Computed values

[HISS] InRhPtHf in F-43m, no. 216: near-Fermi-level density of states (DOS, window half-width ≈ 0.2 eV) = 0.411 states/eV per atom, ⟨vF⟩ = 7.014 10⁵ m/s
[DFT-LDA] PtZr3 in Pm-3n, no. 223, with the lattice vectors of Ti3Pt: near-Fermi-level density of states (DOS, window half-width ≈ 0.2 eV) = 0.869 states/eV per atom
[r²SCAN] NbVZrN3 in P3m1, no. 156, with the lattice vectors of ZrTiNbN3: near-Fermi-level density of states (DOS, window half-width ≈ 0.2 eV) = 0.623 states/eV per atom
[HSE] CrTaN in P4/nmm, no. 129, with the lattice vectors of ZrCrN: near-Fermi-level density of states (DOS, window half-width ≈ 0.2 eV) = 0.325 states/eV per atom
[WC] TaNbAl4 in F-43m: near-Fermi-level density of states (DOS, window half-width ≈ 0.2 eV) = 0.659 states/eV per atom
[vdW-DF2] SbB4P3As2 in R3m, no. 160, pressurized to 6 GPa: near-Fermi-level density of states (DOS, window half-width ≈ 0.2 eV) = 0.111 states/eV per atom
[DFT-LDA] Zn2RhSc in I4/mmm, no. 139, with the lattice vectors of ScRhCu2: near-Fermi-level density of states (DOS, window half-width ≈ 0.2 eV) = 0.260 states/eV per atom, ⟨vF⟩ = 7.636 10⁵ m/s
[v2-sregTM] SnAg2BeTe4 in I-42m, no. 121: near-Fermi-level density of states (DOS, window half-width ≈ 0.2 eV) = 0.108 states/eV per atom
[HSEsol] ZnRhSr in P-6m2, no. 187: near-Fermi-level density of states (DOS, window half-width ≈ 0.2 eV) = 0.289 states/eV per atom, ⟨vF⟩ = 8.752 10⁵ m/s
[revTPSS] B4N2PAs in P3m1, no. 156, +2.25% shear, axes [11-20] and [0001]: near-Fermi-level density of states (DOS, window half-width ≈ 0.2 eV) = 0.072 states/eV per atom
[GGA-PBEsol] V3HfCN3 in I4mm: near-Fermi-level density of states (DOS, window half-width ≈ 0.2 eV) = 0.761 states/eV per atom, Voigt–Reuss–Hill shear modulus = 163.4 GPa, polycrystalline Young's modulus (Hill) = 415.8 GPa, C11 = 651.3 GPa, C12 = 129.5 GPa, C13 = 166.2 GPa
[DFT-LDA] V2GaC in P63/mmc: near-Fermi-level density of states (DOS, window half-width ≈ 0.2 eV) = 0.556 states/eV per atom